DFT results

At the r2SCAN level, Co4Pd3Pt (space group R-3m) shows a formation energy per atom of 0.07 eV atom⁻¹. At the r2SCAN level, RbNaPtAs2 (space group Pbcm) shows a volume of 32.7 Å³ per atom. According to PBE0, cubic perovskite KVF3 has a calculated energy band gap of 4.45 eV. At the r2SCAN level, CsSn (space group P4_2/nmc) shows a formation energy per atom of -0.34 eV atom⁻¹. At the r2SCAN+rVV10 level, HgCdTe2 (space group I-42d) shows a theoretical density of 6.81 g/cm3, a formation energy ΔEcp relative to the most competing phases of 3 meV/atom and a cohesion energy of 2.10 eV atom⁻¹. At the r2SCAN level, MgNbO3 (space group P-1) shows a theoretical density of 4.95 g/cm3, a formation energy ΔEcp relative to the most competing phases of 51 meV/atom and a cohesion energy of 6.19 eV atom⁻¹. According to r2SCAN+rVV10, Hg2P2Se5S (space group Cc) has a magnetization M of 0.00 μ_B/atom. At the PBE level, CaMg2P2 (space group P-3m1) shows a theoretical density of 2.30 g/cm3, a formation energy ΔEcp relative to the most competing phases of -145 meV/atom and a cohesion energy of 3.36 eV atom⁻¹. At the r2SCAN level, Lu5Pt3 (space group P6_3/mcm) shows a magnetization M of 0.00 μ_B/atom. At the PBE level, Li2Ni2ZnGa3 (space group Pn-3m) shows a volume of 12.8 Å³ per atom. According to r2SCAN, Mn3V2O8 (space group C2/m) has a formation energy per atom of -2.32 eV atom⁻¹. At the r2SCAN+rVV10 level, Ru2Ge (space group Pnma) shows a theoretical density of 11.16 g/cm3, a formation energy ΔEcp relative to the most competing phases of 94 meV/atom, a cohesion energy of 5.91 eV atom⁻¹ and an electronic DOS g(EF) of 0.78 per eV per atom.